Calculated properties

- CuAl2 [I4/mcm], P migration by the interstitial mechanism, in the fastest direction, along [001], under 1 bar of P2, as if the solution stayed dilute and no compound formed: RPBE + harmonic transition-state theory on rescaled r²SCAN geometries and vibrations (remark: not checked against measurements) log10 P (permeability in atoms/m/s, T = 100 °C) 9.9, log10 P (permeability in atoms/m/s, T = 400 °C) 13.4, log10 P (permeability in atoms/m/s, T = 800 °C) 15.0
- aqueous reaction of HCl with the Si model cluster SiH3-SiH3 that cleaves its Si–Si bond, 3 additional explicit water molecules, 1 M preassociated etchant, direct pathway without adduct formation: PBE0-D3(BJ)/SMD//B3LYP-D4 (remark: this method missed its lab check) Δ‡G at 25 °C (greatest increase from the reactants or any preceding local minimum) 131.6 kJ/mol, base-10 logarithm of the per-bond Eyring rate in s⁻¹ at 25 °C and a pre-associated etchant concentration of 1 mol L⁻¹ -10.3
- gas-phase reaction SiHF3 → SiHF2 + F: r²SCAN-D4//PBE0-D3(BJ) bond dissociation enthalpy, ΔH_298 663.3 kJ/mol
- monoclinic ZrO2, oxygen-site tellurium, ground-state configuration in each charge state: HSE06 (remark: not checked against measurements) Fermi level above EV at which the stable charge state changes between +2 and 0, for a hydrostatic volume change of -1.5% 2.949 eV, Fermi level above EV at which the stable charge state changes between +2 and 0, for a hydrostatic volume change of +1.5% 3.056 eV, defect level E(+2/0) − Ev, (001) biaxial strain of -2% 3.244 eV, defect level E(+2/0) − Ev, (001) biaxial strain of +2% 2.854 eV, (+2/0) charge transition level above the VBM at -1% strain under uniaxial stress along [100] 2.973 eV, (+2/0) charge transition level above the VBM at +1% strain under uniaxial stress along [100] 3.033 eV
- α-Al2O3, interstitial carbon, spin magnetic moments of 0 and 1 μB in charge states +2 and +1, respectively, metastable in charge state +2: HISS (remark: the same atoms are lower as another defect; one charge is never the lowest (negative U)) configuration coordinate displacement ΔQ for the +2/+1 transition 3.41 amu^½ Å, maximum displacement of any atom between the q = +2 and q = +1 geometries 0.55 Å
- Si2N2O [Cmc21, orthorhombic], fluorine-vacancy pair (F_O–V_N), charge +1, spin 1/2, about C1 symmetry, nucleus: Si with 1 O at 1.60 Å and 2 N at 1.70 to 1.73 Å, 3.2 Å from the atom with the most spin: DD-PBE0 on HSE06 geometries (remark: this charge is never the stable one) N↑ − N↓ in the atom's Voronoi cell 0.241 electrons
- β′-TaRu, after r2SCAN structural relaxation: r²SCAN + Boltzmann transport with a constant mean free path (remark: this method missed its lab check; the lattice has imaginary phonons at 295 K in one or more functionals; the mean Hall coefficient's sign depends on the scattering that is assumed) ordinary Hall coefficient R0 at 295 K in a weak field parallel to a (negative for electron-like carriers) -0.355 ×10⁻¹⁰ m³/C, low-field ordinary RH (295 K, H ∥ c) -0.916 ×10⁻¹⁰ m³/C, ordinary Hall coefficient R0 in the weak-field limit at 295 K, averaged over directions (negative for electron-like carriers) -0.542 ×10⁻¹⁰ m³/C
- amorphous In-Zn oxide (In:Zn = 1:1), Zn atom (bonded to 4 O; to 5 O without the defect; 1.91 Å from the defect) at an O vacancy (charge 0; the missing O was bonded to 1 In and 3 Zn; nearest metals Zn at 1.4 Å, Zn at 1.8 Å, Zn at 1.9 Å, In at 2.3 Å and Zn at 3.0 Å): r2SCAN (remark: not checked against measurements; a learned potential made the glass; with the core hole its sign may differ) initial-state chemical shift of the Zn 1s binding energy from its mean in the defect-free film 0.17 eV, Zn 1s binding energy shift in the initial-state approximation, relative to the same atom without the defect 0.82 eV
- Mo(110) with adsorbed CCCHCO: rev-vdW-DF2 (remark: this method missed its lab check) formation energy relative to CH4(g), H2O(g) and H2(g) 3.40 eV
- 211 MAX phase Ti2AlC, (11-20) single crystal, transport along [1-100], fully diffuse surface scattering (p = 0): r²SCAN + a Boltzmann size-effect model (remark: not checked against measurements; its bulk resistivity comes from a calculation that missed its lab check) square-wire resistivity at 295 K and 5 nm linewidth 20.8 μΩ·cm, square-wire resistivity at 295 K and 10 nm linewidth 15.1 μΩ·cm, square-wire resistivity at 295 K and 20 nm linewidth 11.8 μΩ·cm
- ZnO [P63mc, hexagonal], (0001) I1 intrinsic stacking fault, free-hole density of 2×10²⁰ /cm³: r2SCAN (remark: not checked against measurements) fault energy per unit area 34.0 mJ/m²
- amorphous In-Ga-O with In:Ga = 3:1, In atom (bonded to 6 O; 3.25 Å from the defect) at interstitial H (charge +1; as a hydroxyl; nearest metals In at 2.5 Å, In at 2.6 Å, In at 2.8 Å, In at 2.9 Å and In at 2.9 Å): LAK on r²SCAN geometries (remark: such values missed their lab check, which had only other elements; a learned potential made the glass) C_Q (e²qQ/h) of ¹¹⁵In 176 MHz
- gaseous YBr⁻, anion of: yttrium monobromide: ωB97M-V//ωB97X-D3(BJ) spin multiplicity of the ground state 2
- SiMe3(NMe2) adsorbed on Ge(100)-(2×1), with one H on each dimer atom, coverage 0.78 per nm², intact: rev-vdW-DF2//r²SCAN+rVV10 (remark: not checked against measurements) adsorption energy E_ads (negative = exothermic) -0.44 eV
- amorphous In-Zn oxide (In:Zn = 1:5), Zn atom (bonded to 3 O; 2.44 Å from the defect) at interstitial H (charge -1; as a hydroxyl; nearest metals Zn at 2.3 Å, Zn at 2.4 Å, Zn at 2.4 Å, Zn at 2.5 Å and In at 2.8 Å): r2SCAN (remark: not checked against measurements; a learned potential made the glass; it may ionize in a larger cell; metals trap two of the electrons, and in HSE06 such forms are almost never as stable as charge +1; without the cell's charged background, about 0.2 eV higher per unit of positive charge; with the core hole its sign may differ) initial-state chemical shift of the Zn 1s binding energy from its mean in the defect-free film 0.94 eV, Zn 1s binding energy shift in the initial-state approximation, relative to the same atom without the defect -0.09 eV
- free pair of neutral titanium and iodine atoms, lowest electronic state found, relative to the separated-atom limit: scalar-relativistic LDA (remark: not checked against measurements) interaction energy at a separation of 0.6 Å 1064.7 eV, interaction energy at a separation of 0.7 Å 626.1 eV, interaction energy at a separation of 0.8 Å 395.1 eV, interaction energy at a separation of 0.9 Å 261.4 eV, interaction energy at a separation of 1 Å 175.4 eV, interaction energy at a separation of 1.1 Å 116.8 eV
- the reaction MoONCl* → MoOCl* + N* on Mo/N-terminated β-Mo2N(001): rev-vdW-DF2 (remark: this method puts whole depositions too far uphill) reaction energy relative to isolated adsorbed species, without coadsorbate interactions -0.32 eV
- Gd-doped wurtzite GaN with Gd on 25% of cation sites, 0 GPa, Ga36Gd12N48 quasirandom supercell, single configuration, one polar domain: PBEsol (remark: the same calculation in r2SCAN+rVV10 missed its lab check) piezoelectric strain coefficient d33 10.5 pm/V, piezoelectric strain coefficient d31 -4.8 pm/V, piezoelectric strain coefficient d15 -5.3 pm/V, substrate-clamped piezoelectric response d33,f along c 6.06 pm/V
- gaseous AlH2(NEtMe2), name: (ethyldimethylamine)dihydridoaluminium: binary-encounter-Bethe (BEB) theory on Hartree-Fock orbitals with an ωB97M-V threshold (remark: not checked against measurements) total electron ionization (EI) cross-section maximum 17.1 Å², electron kinetic energy at the ionisation cross-section peak (E_peak) 68 eV
- gas-phase reaction ZrCp2Br2 → ZrCp2Br + Br: a collision-limit estimate on ωB97M(2)//PBE0-D3(BJ) (remark: not checked against measurements) maximum possible log10 k∞ at 200 °C, k∞ in s⁻¹ -23.0, maximum possible log10 k∞ at 300 °C, k∞ in s⁻¹ -16.0, maximum possible log10 k∞ at 400 °C, k∞ in s⁻¹ -11.1
- 4H-SiC [P63mc], Ge on Si's site next to a vacancy of C, 4H polytype, charge -1, spin 1/2, on the hexagonal site of C and the hexagonal site of Si, about C1 symmetry, nucleus: Si with 3 C at 1.89 to 2.00 Å and 1 Si at 2.56 Å, 3.07 Å from the atom with the most spin: HSE06 (remark: the isotropic part lacks core polarization) eigenvalue of A(²⁹Si) closest to zero -36.8 MHz, ²⁹Si hyperfine parameter A2 (principal values ordered by magnitude) -39.6 MHz, ²⁹Si principal hyperfine coupling constant of largest magnitude -52.6 MHz
- a-SiO2 (4.1 OH/nm²), BCl3 adsorbed, cell footprint 1.45 nm²: r²SCAN+rVV10 (remark: one patch of a glass that a learned potential made; the slab has a lower form) change in the cell's dipole moment on adsorption (positive if its positive end points outward) -0.50 e Å, zero-point energy (ZPE) contribution to the adsorption energy 0.00 eV, adsorption entropy ΔS_ads at 250 °C and 1 bar, harmonic approximation -176 J/(mol K)
- amorphous Si2N2O with one added In atom, total cell charge +3, mean over cells of the lowest-energy site: r2SCAN (remark: a learned potential made the glass; the guest binds to a flaw of the glass in some cells) Bader effective charge of In, positive for electron loss 1.82 e, total magnetisation 0 μB
- gas-phase ion-pair formation e⁻ + Ga(EtCp)Me → Ga(EtCp)⁺ + CH3⁻ + e⁻: B2GP-PLYP-D3(BJ)//ωB97X-D3(BJ) (remark: not checked against measurements) thermodynamic threshold (T = 0 K) 8.14 eV